DFT results

Task: estimate the HSE06 on r²SCAN geometries result for an In atom (bonded to 6 O at 2.11 to 2.28 Å) in a-InGaZnO$_{4}$ at a low density of 5.24 g/cm³ (defect-free, melt-quenched sample 8) (remark: such values missed their lab check, which had only other elements; a learned potential made the glass).
Answer: quadrupole coupling C_Q of ¹¹⁵In -156 MHz

Q: What does LAK on r²SCAN geometries give for an O atom (bonded to 1 In and 2 Zn; 3.54 Å from the defect) at an O vacancy (charge +2; the missing O was bonded to 1 In, 1 Ga and 2 Zn; nearest metals Zn at 2.6 Å, Zn at 2.9 Å, Ga at 3.1 Å, In at 3.1 Å and In at 3.4 Å) in amorphous 3:1:2 indium-gallium-zinc oxide (remark: such values missed their lab check; a learned potential made the glass; includes a lasting rearrangement of the glass)?
A: The quadrupole coupling C_Q of ¹⁷O is 3.19 MHz.